Computed values

r²SCAN run on AuVZr2N [No. 123] finished: ΔH_f = -0.99 eV/atom